beta-Ga2O3 [C2/m]; QSGW with the vertex; quasiparticle band gap from QSGW including vertex corrections: 5.75 eV; minimum vertical gap E$_g$,dir at the vertex-corrected QSGW level: 5.79 eV [expt.: band gap = 4.7 eV (β, approximate), smallest direct gap = 4.9 eV (β, ARPES)]